compound & symmetry & system & theory & result & experimental value \\
\hline
CoInSn$_{2}$ & Cmcm & treated as non-magnetic & r2SCAN meta-GGA & computed energy gap 0.00 eV & - \\
La$_{2}$ZnNiS$_{5}$ & P2$_{1}$ & - & r2SCAN+rVV10 & calculated density 4.99 g/cm3; energy relative to competing phases 94 meV/atom; atomization energy per atom 5.03 eV per atom & - \\
AgIn(SeO$_{4}$)$_{2}$ & C2/m & (10$\bar{1}$) slab & r2SCAN meta-GGA & surface energy γ 0.37 J m⁻² & - \\
As2O3 & R3m & - & HSE06+D3 & computed min. direct gap 4.45 eV; calculated density 3.72 g/cm3; energy relative to competing phases 81 meV/atom & As2O3 (monoclinic, P21/c): band gap 4.0 eV; As2O3 (phase not stated): density 3870 kg/m³, or 3.87 g/cm³ \\